Calculations on a regular Ge-Ge bond with 2 added F atoms near the nitrided GeO2/Ge(001) interface (1.1 Å into the Ge from interface 2) with hybrid DFT (HSE06) (remark: one site in one model; one charge is only metastable; includes a wider rearrangement of the stack; this method missed its lab check) yield a +2/0 CTL with respect to the VBM of Ge of -0.26 eV, a +1/0 CTL with respect to the VBM of Ge of -1.01 eV and a 0/-2 CTL with respect to the VBM of Ge of 1.03 eV.
With TASK, we obtain for H_i close to the Ge(001)–HfO2 boundary (1.4 Å into the amorphous HfO2 from interface 2, the lower (001) face of Ge against HfO2, bonded to 1 O at charge +1, bonded to 2 Hf at charge -1) (remark: one site in one model; one charge is only metastable; includes a wider rearrangement of the stack; its depth differs with its charge; the same calculation in HSE06 missed its lab check) a +1/-1 CTL with respect to the VBM of Ge of 1.89 eV.
With DFT (r2SCAN), we obtain for H_i close to the Ge(001)–Al2O3 boundary (0.3 Å into the Ge from interface 2, the lower (001) face of Ge against Al2O3, bonded to 1 O at charge +1, bonded to 1 O at charge -1) (remark: one site in one model; one charge is only metastable; its rebonding leaves an atom further out short of a bond; the H stays a proton, with its electrons on the stack's own atoms; its depth differs with its charge; the same calculation in HSE06 missed its lab check) a 0/-1 CTL with respect to the VBM of Ge of -1.55 eV.